Simulation summary

r2SCAN gives one impact of a neutral 5 eV O atom on β-Si3N4(0001), bare and reconstructed (normal impact, 0.1 Å off the highest Si site, straight-line path 0.10 Å from an Si 0.6 Å beneath the top and 1.66 Å from an N at the top, slab temperature 0 K) (remark: not checked against measurements; one trajectory, not a mean) an energy of the relaxed slab containing the O, plus the ejecta at rest, minus that of the untouched slab and the free projectile of -3.53 eV.
PBEsol at r2SCAN's lattice predicts that a Sb vacancy next to Si on the Sb site in gallium antimonide-I (charge +2, Cs symmetry, local vibrational mode: the 2nd highest of 3) has a harmonic vibrational frequency (64-site supercell, single k-point) of 350 cm^-1.
r2SCAN predicts that F diffusion along the Σ13 (431)[-111] symmetric tilt grain boundary in bcc Mo (remark: this method missed its lab check) has a Q ∥ [-111] (incl. any defect formation) of 0.70 eV, a Q ∥ [2-57] (incl. any defect formation) of 1.69 eV, an activation energy in the easiest direction minus the bulk value of 0.13 eV and a difference between grain-boundary and bulk activation energies plus segregation energy (lowest-barrier direction) of -2.29 eV.
HSE06 predicts that Ni on the Zr site in m-zirconium dioxide (charge +1, spin 1/2, about C1 symmetry, nucleus: Zr with 7 O at 2.04 to 2.26 Å, 4.23 Å from the atom with the most spin) (remark: not checked against measurements; a lower, rearranged state exists) has an e²qQ/h (⁹¹Zr) of -30.2 MHz and an asymmetry parameter of the electric-field-gradient (EFG) tensor of 0.59.
r2SCAN predicts that an O atom (bonded to 1 Ga and 3 Zn; 3.43 Å from the defect) at an O vacancy holding one H (charge +1; as H on metal; the missing O was bonded to 1 Ga and 2 Zn; nearest metals Ga at 1.7 Å, Zn at 1.9 Å, Zn at 3.3 Å, Zn at 3.3 Å and Ga at 3.3 Å) in amorphous gallium zinc oxide with an atomic Ga:Zn ratio of 1:2 (remark: not checked against measurements; a learned potential made the glass; without the cell's charged background, about 0.2 eV higher per unit of positive charge; with the core hole its sign may differ) has an initial-state O 1s binding energy relative to the average for oxygen in the defect-free film of -0.04 eV and an initial-state O 1s core-level binding energy shift relative to the same atom in the defect-free structure of 0.03 eV.
harmonic transition-state theory on optB88-vdW//rev-vdW-DF2 predicts that the reaction Ni(PF3)* → Ni* + PF3* on Ni-terminated δ-Ni2Si(100) (axes b < a < c) precovered with 15.3 Si per nm² (1.05 nm² cell) (remark: the same calculation in rev-vdW-DF2 missed its lab check on clean surfaces' barriers) has a log10(k_1/s⁻¹), forward step, T = 200 °C of 1.4, a log10(k_1/s⁻¹), forward step, T = 300 °C of 3.6, a log10(k_1/s⁻¹), forward step, T = 400 °C of 5.1 and a log10 of the site-normalized backward rate constant in s⁻¹ at unit coverages, 300 °C of 9.4.
ωB97M-V/C-PCM//B3LYP-D4 predicts that Ge–Si bond oxidation in GeH2(SiH3)-SiH3 (SiGe cluster model) by aqueous H2O2 (with 6 extra water molecules treated explicitly, 1 mol L⁻¹ etchant, oxidation via a multistep mechanism) (remark: this method missed its lab check; the change with temperature is unreliable; a lower path may exist; ωB97M-V's barriers for Ge and SiGe are far above those from measured etch rates) has a decadic logarithm of the Eyring–Polanyi rate per bond in s⁻¹ at 80 °C with etchant at 1 mol dm⁻³ of -9.1.
r2SCAN+rVV10 predicts that Ce-doped polar orthorhombic HfO2 (Pca2₁) with Ce on 12.5% of cation sites (polar-phase (001) in-plane lattice, ε_∥ = -2%, this phase in its lowest-energy epitaxial orientation, single quasirandom Hf28Ce4O64 supercell) (remark: not checked against measurements) has an energy relative to the polar o-phase (Pca2_1) film of -24.6 meV per formula unit.
r2SCAN gives Mn_Co at the Si-terminated CoSi2(111)/Si-terminated 3C-SiC(111) coincidence interface (on the most strongly compressed Co site, 1.10 nm²/solute, 9:13 matched surface cells, rotated 13.9°, SiC strained by 1.5%/1.5%) (remark: not checked against measurements; an idealized interface, with no sites tried inside the SiC) a segregation energy E_seg (zero: solute substituting in bulk CoSi2, negative: bound) of -0.12 eV.
DD-PBE0 on HSE06 geometries predicts that Hf on the Ge site next to Hf on the Ge site in α-quartz germania (No. 152) (charge +1, spin 1/2, about C1 symmetry, nucleus: Hf with 5 O at 1.92 to 2.28 Å, part of the defect, 2.13 Å from the atom with the most spin) (remark: a lower, rearranged state exists) has a Voronoi spin population of the atom of -0.021 electrons.
PBEsol predicts that Al-Ta co-doped Pbcn HfO2 (6.25 cat.% Al, 6.25 cat.% Ta) (polar-phase (001) in-plane lattice, ε_∥ = -2%, this phase in its lowest-energy epitaxial orientation, single quasirandom Hf28Al2Ta2O64 supercell) (remark: not checked against measurements) has an energy relative to the polar o-phase (Pca2_1) film of -7.8 meV per formula unit.
r2SCAN+rVV10 predicts that Ti_ad on free-standing ML 2H-WS2 at 2% tensile biaxial strain (remark: not checked against measurements) has a formation energy of the neutral defect relative to hcp Ti of 2.16 eV.
DD-r2SCAN predicts that P on the N site next to Ca on the Ga site in α-gallium nitride (N↑ − N↓ equivalent to 1 μB at q = 0 and 0 μB at q = -1) (remark: the pair isn't bound at some charges) has a (0/-1) charge transition level above the VBM of 1.35 eV and a (0/-1) charge transition level below the CBM of 2.34 eV.
RPBE ΔSCF on r2SCAN+rVV10 geometries gives an O atom (in ORu; bonded to Ru, and to 2 Ta of the surface) of reacted RuO4 (split into ORu (on Ta) and 3 × O (on Ta)) on bare Ta(110) (coverage 0.81 per nm²) (remark: not checked against measurements; other products may be lower) an O 1s binding energy shift relative to O bonded to Ru in gas-phase RuO4 (work function of the adsorbate-free surface added) of -3.92 eV.
r2SCAN predicts that Ag on C's site in C (Fd-3m) (net spin 1 μB at charge +2 and 2 μB at charge +1) (remark: the spin is unsure; such values missed their lab check) has a lattice relaxation energy in charge state +2, starting from the relaxed structure of charge state +1 of 0.13 eV, a S (q = +2, from the q = +1 geometry) of 4.1, a ħω_eff, charge state q = +2, along the +2/+1 configuration coordinate of 31 meV, a lattice relaxation energy in charge state +1, starting from the relaxed structure of charge state +2 of 0.15 eV, a S (q = +1, from the q = +2 geometry) of 4.2 and a ħω_eff, charge state q = +1, along the +2/+1 configuration coordinate of 34 meV.
harmonic transition-state theory on optB88-vdW//rev-vdW-DF2 predicts that the reaction Pt(CH2)(CH3)2(Cp)* → Pt(CH3)2(Cp)* + CH2* on Pt(111) (remark: the same calculation in rev-vdW-DF2 missed its lab check on barriers; an adsorbate's ring lies on the surface, and has nearly left its metal) has a log10(k_1/s⁻¹), forward step, T = 200 °C of 10.1, a log10(k_1/s⁻¹), forward step, T = 300 °C of 10.6, a log10(k_1/s⁻¹), forward step, T = 400 °C of 11.0 and a log10 of the site-normalized backward rate constant in s⁻¹ at unit coverages, 300 °C of 6.2.